DFT results

Ga$_4$InAu$_3$La$_2$ (space group P-4m2, #115) was studied in DFT (r2SCAN), where its Re ε$_r$ at 633 nm wavelength equals 0.32 and its absorptive part ε$_2$ of the complex permittivity for 633 nm light equals 21.
Sr$_2$Mn$_3$H$_2$P$_4$O$_{16}$ (space group P2$_1$/c, #14) was studied in r²SCAN+U, where its hole effective mass along c equals 36 m_0.